We ran r²SCAN on cubic NbMnSi (F4̄3m) and found that its density is 6.00 g/cm³, its cohesive energy is 4.84 eV/atom and its Fermi-level density of states is 0.573 per eV per atom.
When tetragonal Ga₂SiTe (I4̄2d) is calculated with r2SCAN+rVV10, the compression modulus is 59 GPa.
When monoclinic Ag₂Ta₂Se₅ (P2₁/c) is calculated with r2SCAN+rVV10, the density is 7.98 g/cm³, the decomposition energy ΔEd (compound minus competing phases) is 41 meV atom⁻¹, the cohesive energy is 4.68 eV/atom and the Fermi-level density of states is 0.33 per eV per atom.
We ran r2SCAN+rVV10 on triclinic Ca₄GeSi₄O₁₄·5H₂O (P1) and found that its atomic volume is 9.7 Å³/atom.
We ran r²SCAN on cubic Mo₃Ge₂ (P4₁32) and found that its atomic volume is 15.3 Å³/atom.
We ran r2SCAN+rVV10 on tetragonal Ga₄GeSb₂Se (I4̄2m) and found that its density is 5.39 g/cm³, its decomposition energy ΔEd (compound minus competing phases) is 27 meV atom⁻¹ and its cohesive energy is 3.31 eV/atom.
We ran r²SCAN on tetragonal MnRhAl₂ (I4/mmm) and found that its density is 6.44 g/cm³, its decomposition energy ΔEd (compound minus competing phases) is 53 meV atom⁻¹, its cohesive energy is 4.66 eV/atom and its Fermi-level density of states is 0.38 per eV per atom.
We ran r²SCAN on orthorhombic LaMnFeGaGe (Imm2) and found that its highest magnetic moment on any atom is 3.67 Bohr magnetons, its saturation magnetization is 0.13 T, its magnitude of the spin polarization at the Fermi level is 36 % and its E(lowest non-FM order) − E(FM) is -85 meV per magnetic atom.
We ran r²SCAN on tetragonal Li₄Y₃BiF₁₆ (P4̄) and found that its density is 4.60 g/cm³, its decomposition energy ΔEd (compound minus competing phases) is 1 meV atom⁻¹ and its cohesive energy is 5.20 eV/atom.
When monoclinic AlB₃C₃ (P2₁/c) is calculated with r²SCAN, the density is 2.46 g/cm³, the decomposition energy ΔEd (compound minus competing phases) is 64 meV atom⁻¹ and the cohesive energy is 6.50 eV/atom.
We ran r²SCAN on Nb5Fe3 (P4/mmm) and found that its compression modulus is 166 GPa.
When tetragonal silver hexafluorotitanate (Ag₂TiF₆) (P4₂/mnm) is calculated with HSE06, the computed band gap Eg is 4.22 eV.
When cristobalite-type boron arsenate is calculated with HSE06, the computed band gap Eg is 6.88 eV.
When cubic Ca₂OsH₆ (Fm3̄m) is calculated with r²SCAN, the atomic volume is 10.4 Å³/atom.
We ran r2SCAN+rVV10 on tetragonal Cu₃NbTe₄ (P4̄2m) (remark: the crystal is unstable) and found that its energy released on O₂ uptake is 7.54 eV per molecule.
When Cu2MoO6 (C2/m) is calculated with r²SCAN, the density is 4.62 g/cm³, the decomposition energy ΔEd (compound minus competing phases) is 37 meV atom⁻¹ and the cohesive energy is 4.62 eV/atom.